DFT results

(11$\bar{2}$0)-oriented rhombohedral Ti$_{2}$CAs surface in R$\bar{3}$m, 7.9 Å film | PET-OMAD-S (machine-learned potential) | surface energy γ: 2.22 J/m²
(0001)-oriented rhombohedral Ti$_{8}$Ta$_{6}$Al surface in R$\bar{3}$, 11.2 Å film | r2SCAN+SOC (remark: doubtful: it includes the strain energy of another functional's geometry) | surface energy γ: 2.11 J/m²
(101)-oriented tetragonal Ti$_{3}$Fe$_{2}$Al surface in P4/mmm, 8.3 Å film | MS0 (remark: doubtful: it includes the strain energy of another functional's geometry) | surface energy γ: 2.52 J/m²
(110)-oriented tetragonal V$_{2}$Al$_{3}$ surface in P4/m, 8.5 Å film | SevenNet-l3i5 (machine-learned potential) | surface energy γ: 2.17 J/m²
(100)-oriented tetragonal ordered LaSe$_{0.8}$S$_{0.2}$ surface in I4/mmm, 8.5 Å film | HSE (remark: doubtful: it includes the strain energy of another functional's geometry) | surface energy γ: 0.92 J/m²
(11$\bar{2}$0)-oriented trigonal SrLaPt$_{2}$P$_{2}$ surface in P$\bar{3}$m1, 4.1 Å film | r²SCAN | surface energy γ: 1.13 J/m²
(001)-oriented monoclinic ScNb$_{2}$O$_{6}$ surface in P2$_{1}$/c, 8.5 Å film | HSE (remark: doubtful: it includes the strain energy of another functional's geometry) | surface energy γ: 0.74 J/m²
HfNiAl in P-62m, (10-10) surface, 5.9 Å film | PET-OMat-S (machine-learned potential) | surface energy γ: 2.08 J/m²
(100)-oriented tetragonal TiNi$_{3}$Al$_{4}$ surface in I4/mmm, 3.9 Å film | r²SCAN | surface energy γ: 1.81 J/m²
(110)-oriented tetragonal MgSc$_{4}$Al$_{5}$ surface in P4/mmm, 6.7 Å film | r²SCAN | surface energy γ: 1.21 J/m²
(001)-oriented monoclinic Y$_{4}$CTe$_{2}$ surface in C2/m, 21.8 Å film | PET-OMAD-S (machine-learned potential) | surface energy γ: 0.52 J/m²
(100)-oriented tetragonal PdPtGe surface in P4/nmm, 7.7 Å film | PET-OMAD-S (machine-learned potential) | surface energy γ: 1.41 J/m²
(110)-oriented orthorhombic RuCo$_{4}$Ni$_{3}$ surface in Pmm2, 4.1 Å film | GGA-PBEsol | surface energy γ: 2.42 J/m²
(11$\bar{2}$0)-oriented rhombohedral CdGaAsS surface in R3m, 16.2 Å film | r²SCAN | surface energy γ: 0.55 J/m²
(001)-oriented orthorhombic LiO surface in Pnma, 12.3 Å film | r2SCAN+rVV10 | surface energy γ: 1.19 J/m²
(100)-oriented tetragonal Sc$_{2}$CoAl$_{4}$Ge$_{2}$ surface in I4/mmm, 4.0 Å film | HISS (remark: doubtful: it includes the strain energy of another functional's geometry) | surface energy γ: 1.63 J/m²
(11$\bar{2}$0)-oriented hexagonal CaNbB$_{4}$ surface in P6/mmm, 9.3 Å film | SOGGA (remark: doubtful: it includes the strain energy of another functional's geometry) | surface energy γ: 2.92 J/m²
(001)-oriented orthorhombic BaNiGe surface in Cmce, 7.7 Å film | r2SCAN+rVV10 | surface energy γ: 1.23 J/m²
(11$\bar{2}$0)-oriented hexagonal Ti$_{2}$PtCuAl$_{2}$ surface in P$\bar{6}$m2, 8.7 Å film | r²SCAN | surface energy γ: 1.90 J/m²
CaAg2TeSe4 in Imma, (110) surface, 5.7 Å film | DFT-LDA (remark: doubtful: it includes the strain energy of another functional's geometry) | surface energy γ: 0.37 J/m²
(001)-oriented orthorhombic Ru$_{6}$Al$_{5}$P surface in Immm, 12.5 Å film | r2SCAN+D3(BJ)-ATM (remark: doubtful: it includes the strain energy of another functional's geometry) | surface energy γ: 2.72 J/m²
(100)-oriented monoclinic Au$_{8}$Zn$_{2}$Sn surface in C2/m, 7.1 Å film | HSE (remark: doubtful: it includes the strain energy of another functional's geometry) | surface energy γ: 0.94 J/m²
(11$\bar{2}$0)-oriented trigonal Cs$_{2}$LiIrBr$_{6}$ surface in P$\bar{3}$m1, 11.2 Å film | HSE | surface energy γ: 0.14 J/m²
ThNiPb in F-43m, (110) surface, 9.3 Å film | r2SCAN+rVV10 | surface energy γ: 1.56 J/m²